crystal & system & functional & result \\
\hline
reactant complex of the gas-phase addition Nb((CH3)3CN)(N(CH3)2)3 + N2H4 → Nb((CH3)3CNH)(N(CH3)2)3(NH2NH) & multiplicity = 1 & ωB97X-D3(BJ) & H-N bond length (bond that breaks during the reaction) 1.01 Å; Mayer bond order of the H–N bond broken in the reaction 0.94; d(Nb–N) for the bond formed by the reaction 2.46 Å; Mayer bond order (MBO) of the Nb–N bond created during the reaction 0.35; d(H–N) for the bond formed by the reaction 2.86 Å; Mayer bond order (MBO) of the H–N bond created during the reaction 0.00 \\
intermediate of the gas-phase protolysis Ru(Me-amd)2(CO)2 + HI → Ru(Me-amd)I(CO)2 + HMe-amd & singlet, whose only reacting bonds are the old Ru-N and the new H-N; HMe-amd: N,N'-dimethylacetamidine, Me-amd: N,N'-dimethylacetamidinate & ωB97X-D3(BJ) & d(H–N) for the bond formed by the reaction 1.06 Å; Mayer bond order (MBO) of the H–N bond created during the reaction 0.77 \\
product complex of the gas-phase reaction Mo((CH3)3CN)2(N(CH3)2)2 + SiH3OH → Mo((CH3)3CN)2(N(CH3)2)(OSiH3) + HN(CH3)2 & singlet; second reactant: a molecular model of a lone silanol, in its smallest model; surface modeled: silica & ωB97X-D3(BJ) & d(H–N) for the bond formed by the reaction 1.01 Å; Mayer bond order (MBO) of the H–N bond created during the reaction 0.93 \\